Calculated properties

P-AlTi₃C by r2SCAN (remark: without LO-TO splitting) -> ω_max(Γ) 694 cm-1
Bi3S3O2 [I4/mmm] by vdW-DF -> calculated electronic band gap 0.45 eV
Pb₃Sr₂BaS₆ [C2/m, #12], lattice parameters set to BaCa₂Pb₃S₆ values by r2SCAN -> mean nearest-neighbour distance 2.931 Å, ⟨dNN⟩ (Sr site, 6-fold coordination) 2.964 Å
Ga₂CuAgTe₃S [Cm, #8], (001) in-plane biaxial strain of +3% by PBEsol (remark: without LO-TO splitting) -> ω_max(Γ) 297 cm-1